{"formula": "interface-adjacent H interstitial in the Al2SiO5/GaN(0001) heterostructure", "case": "5.1 Å into the GaN from interface 2, the N face, (000-1), of GaN against Al2SiO5, bonded to 1 Ga + 1 N at charge +1, bonded to 3 Ga at charge -1", "xc": "HSE06", "remark": "one site in one model; one charge is only metastable; this method missed its lab check; includes rebonding", "vertical charge transition level above the GaN VBM (charge 0 → +1) [eV]": -0.03, "relaxation energy after the vertical transition from charge 0 to +1 [eV]": 3.67, "ΔQ (+1/0) [amu^½ Å]": 7.0}
{"formula": "an N vacancy near the interface of Si3N4 on the polar faces of GaN", "case": "5.1 Å into the amorphous Si3N4 from interface 1, the Ga face, (0001), of GaN against Si3N4, at a site bonded to 3 Si", "xc": "HSE06", "remark": "one site in one model; includes a wider rearrangement of the stack; this method missed its lab check; includes rebonding", "vertical charge transition level above the GaN VBM (charge +1 → 0) [eV]": 3.75, "relaxation energy after the vertical transition from charge +1 to 0 [eV]": 1.29, "vertical charge transition level above the GaN VBM (charge 0 → +1) [eV]": 0.94, "relaxation energy after the vertical transition from charge 0 to +1 [eV]": 1.52, "ΔQ (+1/0) [amu^½ Å]": 6.3}